Computed values

Calculations on the etch step (*O)2SiF(OH) + HCl(g) → (*O)SiClF(OH) + *OH (HCl breaking the Si-O back bond) on SiO2(0001) (α-quartz) with a surface hydroxyl density of 9.7 nm⁻² in the form of geminal silanols (1.44 nm² surface cell) with ωB97M-V//r²SCAN+rVV10 (remark: not checked against measurements) yield an adsorption energy before reaction (negative if bound) of -0.22 eV, a reaction energy (from the separated reactants to the product) of 0.78 eV and a reaction energy (from the separated reactants to the product, at the best site found) of 0.27 eV.
With RPBE//r²SCAN+rVV10, we obtain for the etch step (*Si)SiF3 + HF(g) → *SiH + SiF4(g) (HF breaking the last Si-Si back bond; once the site has reacted with 2 F2; Ge in place of one of the site's Si neighbours) on Si(100)-(2×1):F with one F on each dimer atom (1.18 nm² surface cell) (remark: not checked against measurements) an adsorption energy before reaction (negative if bound) of 0.21 eV, a reaction energy (from the separated reactants to the separated products) of -1.99 eV, a reaction energy (from the separated reactants to the adsorbed products, before desorption) of -1.76 eV and a desorption energy of the gaseous product of -0.23 eV.